DFT results

substrate-free ZrO₂ film 6 cation layers thick, cut parallel to the (001) plane of the monoclinic P21/c crystal, with 2 HCl taken up on each face per 27 Å² cell
functional: r2SCAN+rVV10
remark: not checked against measurements
effective coordination number in cation layer 1 from the surface, averaged over both faces: 6.6
effective coordination number in cation layer 2 from the surface, averaged over both faces: 6.6
effective coordination number in cation layer 3 from the surface, averaged over both faces: 6.6

a free-standing (111) film of 5 cation layers cut from monoclinic (P21/c) HfO2, with 1 × (O added as a peroxide) on each face per 49 Å² cell
functional: r2SCAN+rVV10
remark: not checked against measurements
effective coordination number in cation layer 1 from the surface, averaged over both faces: 6.0
effective coordination number in cation layer 2 from the surface, averaged over both faces: 6.7
effective coordination number in cation layer 3 from the surface, averaged over both faces: 6.7